Calculated properties

Compound, Symmetry, Functional, Result
ZrGe2O6, "P-31m, trigonal", PET-OMAD-S (machine-learned potential), polycrystalline shear modulus in the Voigt-Reuss-Hill approximation 116.0 GPa; Hill-averaged Young's modulus 296.0 GPa; elastic stiffness c11 389.7 GPa; elastic stiffness c12 160.2 GPa; elastic stiffness c13 147.9 GPa; elastic stiffness c33 307.6 GPa
Na2AcYTe3S, "Pm, monoclinic", PET-OMat-S (machine-learned potential), polycrystalline shear modulus in the Voigt-Reuss-Hill approximation 13.38 GPa; Hill-averaged Young's modulus 33.36 GPa; highest Γ-point phonon frequency of the simulation cell 212.5 1/cm; mixing enthalpy with respect to P2/m Na2AcYS4 and P2/m Na2AcYTe4 29.80 meV/atom; Voigt-Reuss-Hill Poisson ratio ν_VRH 0.247; longitudinal sound velocity vl (polycrystalline) 2.867 km/s
Sr2CdO3, "Immm, orthorhombic", DFT (PBEsol), "polycrystalline shear modulus in the Voigt-Reuss-Hill approximation 46.38 GPa; Hill-averaged Young's modulus 121.2 GPa; Voigt-Reuss-Hill Poisson ratio ν_VRH 0.307; longitudinal sound velocity vl (polycrystalline) 5.269 km/s; speed of sound (shear waves, polycrystal) 2.782 km/s"
GaAlBiSb, "Cc, monoclinic", PET-MAD-S 1.6 (machine-learned potential), polycrystalline shear modulus in the Voigt-Reuss-Hill approximation 25.91 GPa; Hill-averaged Young's modulus 65.56 GPa; highest Γ-point phonon frequency of the simulation cell 307.4 1/cm; mixing enthalpy with respect to I-42d GaAlBi2 and I-42d GaAlSb2 4.200 meV/atom; Voigt-Reuss-Hill Poisson ratio ν_VRH 0.265; longitudinal sound velocity vl (polycrystalline) 3.744 km/s
V2IrCu, "P4/mmm, tetragonal", MACE-MPA-0 (machine-learned potential), polycrystalline shear modulus in the Voigt-Reuss-Hill approximation 75.56 GPa; Hill-averaged Young's modulus 199.1 GPa; elastic stiffness c11 304.5 GPa; elastic stiffness c12 107.9 GPa; elastic stiffness c13 152.5 GPa; elastic stiffness c33 211.1 GPa
Sc2CoAl8, P4/mmm, MACE-MPA-0 (machine-learned potential), polycrystalline shear modulus in the Voigt-Reuss-Hill approximation 68.48 GPa; Hill-averaged Young's modulus 168.4 GPa; elastic stiffness c11 185.0 GPa; elastic stiffness c12 57.30 GPa; elastic stiffness c13 67.03 GPa; elastic stiffness c33 183.0 GPa
MgZn3SeTe3, R3m, PET-MAD-S 1.6 (machine-learned potential), polycrystalline shear modulus in the Voigt-Reuss-Hill approximation 21.52 GPa; Hill-averaged Young's modulus 56.08 GPa; elastic stiffness c11 83.07 GPa; elastic stiffness c12 32.76 GPa; elastic stiffness c13 27.23 GPa; elastic stiffness c33 86.10 GPa
Hf2Ta2CN3, "P3m1, trigonal", SevenNet-l3i5 (machine-learned potential), polycrystalline shear modulus in the Voigt-Reuss-Hill approximation 130.3 GPa; Hill-averaged Young's modulus 343.5 GPa; elastic stiffness c11 478.1 GPa; elastic stiffness c12 221.0 GPa; elastic stiffness c13 221.2 GPa; elastic stiffness c33 560.6 GPa
ZnIn2SnN4, "I-4, tetragonal", DFT (PBEsol), polycrystalline shear modulus in the Voigt-Reuss-Hill approximation 58.67 GPa; Hill-averaged Young's modulus 154.6 GPa; elastic stiffness c11 185.1 GPa; elastic stiffness c12 122.1 GPa; elastic stiffness c13 119.5 GPa; elastic stiffness c33 181.1 GPa
InAl4P3Bi2, R3m, PET-OMAD-S (machine-learned potential), polycrystalline shear modulus in the Voigt-Reuss-Hill approximation 21.06 GPa; Hill-averaged Young's modulus 56.36 GPa; elastic stiffness c11 88.84 GPa; elastic stiffness c12 43.63 GPa; elastic stiffness c13 37.29 GPa; elastic stiffness c33 108.0 GPa
KNa3Te2, P-4m2, PET-OMat-S (machine-learned potential), polycrystalline shear modulus in the Voigt-Reuss-Hill approximation 8.07 GPa; Hill-averaged Young's modulus 20.99 GPa; elastic stiffness c11 29.30 GPa; elastic stiffness c12 12.19 GPa; elastic stiffness c13 11.20 GPa; elastic stiffness c33 30.62 GPa
Cu2CdSiS2Te2, C2, MACE-MPA-0 (machine-learned potential), "polycrystalline shear modulus in the Voigt-Reuss-Hill approximation 20.12 GPa; Hill-averaged Young's modulus 53.51 GPa; highest Γ-point phonon frequency of the simulation cell 405.3 1/cm; Voigt-Reuss-Hill Poisson ratio ν_VRH 0.330; longitudinal sound velocity vl (polycrystalline) 3.958 km/s; speed of sound (shear waves, polycrystal) 1.994 km/s"